Calculated properties

| Crystal | Case | Functional | Remark | Result |
|---|---|---|---|---|
| an isolated pair of neutral Br and Ir atoms | lowest electronic state found, relative to the separate atoms | scalar-relativistic r2SCAN | not checked against measurements | potential energy of interaction with the atoms 0.35 Å apart 9193.6 eV; potential energy of interaction with the atoms 0.4 Å apart 6313.1 eV; potential energy of interaction with the atoms 0.45 Å apart 4454.3 eV; potential energy of interaction with the atoms 0.5 Å apart 3174.7 eV; potential energy of interaction with the atoms 0.6 Å apart 1663.5 eV; potential energy of interaction with the atoms 0.7 Å apart 939.9 eV |
| P–Mn pair (neutral atoms, isolated) | state: lowest found, energy reference: free atoms | scalar-relativistic LDA | not checked against measurements | potential energy of interaction with the atoms 0.5 Å apart 765.1 eV; potential energy of interaction with the atoms 0.6 Å apart 445.7 eV; potential energy of interaction with the atoms 0.7 Å apart 271.7 eV; potential energy of interaction with the atoms 0.8 Å apart 161.1 eV; potential energy of interaction with the atoms 0.9 Å apart 94.07 eV; potential energy of interaction with the atoms 1 Å apart 55.99 eV |
| Be–Ag pair (neutral atoms, isolated) | state: lowest found, energy reference: free atoms | scalar-relativistic CCSD(T) | not checked against measurements | potential energy of interaction with the atoms 1.5 Å apart 2.761 eV; potential energy of interaction with the atoms 1.6 Å apart 1.333 eV; potential energy of interaction with the atoms 1.8 Å apart -0.236 eV; potential energy of interaction with the atoms 2 Å apart -0.836 eV |
| Ni–Zr pair (neutral atoms, isolated) | state: lowest found, energy reference: free atoms | scalar-relativistic Hartree-Fock | not checked against measurements | potential energy of interaction with the atoms 2 Å apart 3.164 eV |
| an isolated pair of neutral Se and In atoms | lowest electronic state found, relative to the separate atoms | scalar-relativistic MP2 | not checked against measurements | potential energy of interaction with the atoms 1.6 Å apart 11.31 eV; potential energy of interaction with the atoms 1.8 Å apart 2.564 eV; potential energy of interaction with the atoms 2 Å apart -1.210 eV; potential energy of interaction with the atoms 2.2 Å apart -2.584 eV |
| Sb–Ba pair (neutral atoms, isolated) | state: lowest found, energy reference: free atoms | scalar-relativistic MP2 | not checked against measurements | potential energy of interaction with the atoms 1.6 Å apart 36.98 eV; potential energy of interaction with the atoms 1.8 Å apart 17.85 eV; potential energy of interaction with the atoms 2 Å apart 8.369 eV; potential energy of interaction with the atoms 2.2 Å apart 3.202 eV; potential energy of interaction with the atoms 2.4 Å apart 0.686 eV; potential energy of interaction with the atoms 2.6 Å apart -0.424 eV |
| O–Co pair (neutral atoms, isolated) | state: lowest found, energy reference: free atoms | scalar-relativistic CCSD(T) | not checked against measurements | potential energy of interaction with the atoms 0.4 Å apart 867.0 eV; potential energy of interaction with the atoms 0.45 Å apart 602.3 eV; potential energy of interaction with the atoms 0.5 Å apart 420.4 eV; potential energy of interaction with the atoms 0.6 Å apart 213.5 eV; potential energy of interaction with the atoms 0.7 Å apart 115.2 eV; potential energy of interaction with the atoms 0.8 Å apart 65.22 eV |
| S–Hf pair (neutral atoms, isolated) | state: lowest found, energy reference: free atoms | scalar-relativistic CCSD(T) | not checked against measurements | potential energy of interaction with the atoms 0.45 Å apart 2227.0 eV; potential energy of interaction with the atoms 0.5 Å apart 1595.9 eV; potential energy of interaction with the atoms 0.6 Å apart 865.6 eV; potential energy of interaction with the atoms 0.7 Å apart 508.4 eV; potential energy of interaction with the atoms 0.8 Å apart 314.4 eV |
| S–Re pair (neutral atoms, isolated) | state: lowest found, energy reference: free atoms | scalar-relativistic ωB97M-V | not checked against measurements | potential energy of interaction with the atoms 0.25 Å apart 11047.6 eV; potential energy of interaction with the atoms 0.3 Å apart 7041.3 eV; potential energy of interaction with the atoms 0.35 Å apart 4712.9 eV; potential energy of interaction with the atoms 0.4 Å apart 3266.7 eV; potential energy of interaction with the atoms 0.45 Å apart 2306.3 eV; potential energy of interaction with the atoms 0.5 Å apart 1656.2 eV |
| Zn–Xe pair (neutral atoms, isolated) | state: lowest found, energy reference: free atoms | scalar-relativistic Hartree-Fock | not checked against measurements | potential energy of interaction with the atoms 1.3 Å apart 53.22 eV; potential energy of interaction with the atoms 1.4 Å apart 37.19 eV; potential energy of interaction with the atoms 1.5 Å apart 26.41 eV; potential energy of interaction with the atoms 1.6 Å apart 19.01 eV; potential energy of interaction with the atoms 1.8 Å apart 10.25 eV; potential energy of interaction with the atoms 2 Å apart 5.852 eV |
| B–Cd pair (neutral atoms, isolated) | state: lowest found, energy reference: free atoms | scalar-relativistic PBE0 | not checked against measurements | potential energy of interaction with the atoms 0.9 Å apart 65.36 eV; potential energy of interaction with the atoms 1 Å apart 41.64 eV; potential energy of interaction with the atoms 1.1 Å apart 27.21 eV; potential energy of interaction with the atoms 1.2 Å apart 18.03 eV; potential energy of interaction with the atoms 1.3 Å apart 11.99 eV; potential energy of interaction with the atoms 1.4 Å apart 7.925 eV |
| Cr–Ru pair (neutral atoms, isolated) | state: lowest found, energy reference: free atoms | scalar-relativistic MP2 | not checked against measurements | potential energy of interaction with the atoms 0.7 Å apart 528.8 eV; potential energy of interaction with the atoms 0.8 Å apart 292.9 eV; potential energy of interaction with the atoms 0.9 Å apart 167.0 eV; potential energy of interaction with the atoms 1 Å apart 96.31 eV; potential energy of interaction with the atoms 1.1 Å apart 54.34 eV; potential energy of interaction with the atoms 2 Å apart -0.435 eV |
| Mo–Pt pair (neutral atoms, isolated) | state: lowest found, energy reference: free atoms | scalar-relativistic CCSD(T) | not checked against measurements; lacks spin-orbit coupling, which matters here | potential energy of interaction with the atoms 1.8 Å apart 1.173 eV; potential energy of interaction with the atoms 2 Å apart -2.244 eV; potential energy of interaction with the atoms 2.2 Å apart -3.028 eV |
| Zr–Ta pair (neutral atoms, isolated) | state: lowest found, energy reference: free atoms | scalar-relativistic MP2 | not checked against measurements; lacks spin-orbit coupling, which matters here; far from CCSD(T), as second order isn't enough | potential energy of interaction with the atoms 1.4 Å apart 26.80 eV; potential energy of interaction with the atoms 1.5 Å apart 13.72 eV; potential energy of interaction with the atoms 1.6 Å apart 5.551 eV; potential energy of interaction with the atoms 1.8 Å apart -2.090 eV |
| Os–Au pair (neutral atoms, isolated) | state: lowest found, energy reference: free atoms | scalar-relativistic PBE0 | not checked against measurements | potential energy of interaction with the atoms 1 Å apart 323.4 eV; potential energy of interaction with the atoms 1.1 Å apart 200.0 eV |
| Mg–In pair (neutral atoms, isolated) | state: lowest found, energy reference: free atoms | scalar-relativistic MP2 | not checked against measurements | potential energy of interaction with the atoms 1.8 Å apart 5.406 eV; potential energy of interaction with the atoms 2 Å apart 2.727 eV; potential energy of interaction with the atoms 2.2 Å apart 1.138 eV; potential energy of interaction with the atoms 2.4 Å apart 0.304 eV; potential energy of interaction with the atoms 2.6 Å apart -0.094 eV; potential energy of interaction with the atoms 2.8 Å apart -0.245 eV |
| Co–Ag pair (neutral atoms, isolated) | state: lowest found, energy reference: free atoms | scalar-relativistic CCSD(T) | not checked against measurements; less sure, as one determinant describes the pair poorly | potential energy of interaction with the atoms 1.1 Å apart 85.41 eV; potential energy of interaction with the atoms 1.3 Å apart 35.31 eV |
| an isolated pair of neutral Kr and Au atoms | lowest electronic state found, relative to the separate atoms | scalar-relativistic CCSD(T) | not checked against measurements | potential energy of interaction with the atoms 3 Å apart 0.043 eV |
| Fe–Nb pair (neutral atoms, isolated) | state: lowest found, energy reference: free atoms | scalar-relativistic CCSD(T) | not checked against measurements | potential energy of interaction with the atoms 0.7 Å apart 526.6 eV; potential energy of interaction with the atoms 0.8 Å apart 288.7 eV; potential energy of interaction with the atoms 0.9 Å apart 163.0 eV; potential energy of interaction with the atoms 1 Å apart 93.82 eV; potential energy of interaction with the atoms 1.2 Å apart 29.83 eV; potential energy of interaction with the atoms 1.4 Å apart 7.060 eV |
| F–Ba pair (neutral atoms, isolated) | state: lowest found, energy reference: free atoms | scalar-relativistic ωB97M-V | not checked against measurements | potential energy of interaction with the atoms 1.1 Å apart 42.93 eV; potential energy of interaction with the atoms 1.2 Å apart 24.63 eV; potential energy of interaction with the atoms 1.3 Å apart 13.48 eV; potential energy of interaction with the atoms 1.4 Å apart 6.476 eV; potential energy of interaction with the atoms 1.5 Å apart 1.928 eV; potential energy of interaction with the atoms 1.6 Å apart -1.097 eV |
| Mn–Ag pair (neutral atoms, isolated) | state: lowest found, energy reference: free atoms | scalar-relativistic r2SCAN | not checked against measurements | potential energy of interaction with the atoms 0.6 Å apart 1025.1 eV; potential energy of interaction with the atoms 0.7 Å apart 565.4 eV; potential energy of interaction with the atoms 0.8 Å apart 329.7 eV; potential energy of interaction with the atoms 0.9 Å apart 201.5 eV; potential energy of interaction with the atoms 1 Å apart 127.2 eV; potential energy of interaction with the atoms 1.1 Å apart 82.39 eV |
| H–Zr pair (neutral atoms, isolated) | state: lowest found, energy reference: free atoms | scalar-relativistic CCSD(T) | not checked against measurements | potential energy of interaction with the atoms 0.25 Å apart 529.6 eV; potential energy of interaction with the atoms 0.3 Å apart 366.4 eV; potential energy of interaction with the atoms 0.35 Å apart 265.4 eV; potential energy of interaction with the atoms 0.4 Å apart 196.8 eV; potential energy of interaction with the atoms 0.45 Å apart 147.6 eV; potential energy of interaction with the atoms 0.5 Å apart 111.5 eV |
| Ar–Bi pair (neutral atoms, isolated) | state: lowest found, energy reference: free atoms | scalar-relativistic Hartree-Fock | not checked against measurements; lacks spin-orbit coupling, which matters here | potential energy of interaction with the atoms 2.8 Å apart 1.053 eV; potential energy of interaction with the atoms 3 Å apart 0.628 eV; potential energy of interaction with the atoms 3.25 Å apart 0.327 eV; potential energy of interaction with the atoms 3.5 Å apart 0.170 eV; potential energy of interaction with the atoms 3.75 Å apart 0.087 eV |
| N–Sr pair (neutral atoms, isolated) | state: lowest found, energy reference: free atoms | scalar-relativistic r2SCAN | not checked against measurements | potential energy of interaction with the atoms 0.15 Å apart 8887.9 eV; potential energy of interaction with the atoms 0.2 Å apart 5170.5 eV; potential energy of interaction with the atoms 0.25 Å apart 3348.8 eV; potential energy of interaction with the atoms 0.3 Å apart 2233.3 eV; potential energy of interaction with the atoms 0.35 Å apart 1528.2 eV; potential energy of interaction with the atoms 0.4 Å apart 1076.7 eV |